Calculated properties

Task: estimate the r2SCAN result for interstitial As in diamond cubic Si (Fd-3m) (net spin 1 μB at charge 0 and 0 μB at charge -1) (remark: such energies were too low in their lab check).
Answer: vertical emission energy if radiative (electron capture at charge 0) 0.14 eV, vertical photoionization energy (electron release from charge -1) 0.35 eV, vertical emission energy if radiative (hole capture at charge -1) 0.42 eV and vertical photoionization energy (hole release from charge 0) 0.63 eV

Q: What does HSE06 give for a substitutional tungsten impurity at the hafnium site (WHf) in monoclinic hafnium dioxide (net magnetization 0 μB (q = +2), 1 μB (q = +1)) (remark: the host also self-traps holes; such energies were too low in their lab check)?
A: The vertical emission energy if radiative (hole capture at charge +1) is 1.90 eV and the vertical photoionization energy (hole release from charge +2) is 3.74 eV.

Q: What does HSE06 give for a substitutional iridium impurity at the silicon site (IrSi) in β-trisilicon tetranitride (net magnetization 0 μB (q = +1), 1 μB (q = 0)) (remark: such energies were too low in their lab check)?
A: The vertical emission energy if radiative (electron capture at charge +1) is 3.39 eV, the vertical photoionization energy (electron release from charge 0) is 4.90 eV, the vertical emission energy if radiative (hole capture at charge 0) is 0.87 eV and the vertical photoionization energy (hole release from charge +1) is 2.38 eV.

Task: estimate the HISS result for a substitutional tellurium impurity at the oxygen site (TeO) in low quartz (silicon dioxide) (total magnetization (μB): 2 for q = +2, 1 for q = +1, metastable minimum for q = +1) (remark: such values missed their lab check).
Answer: vertical emission energy if radiative (electron capture at charge +2) 4.88 eV, vertical photoionization energy (electron release from charge +1) 7.02 eV, vertical emission energy if radiative (hole capture at charge +1) 1.96 eV and vertical photoionization energy (hole release from charge +2) 4.09 eV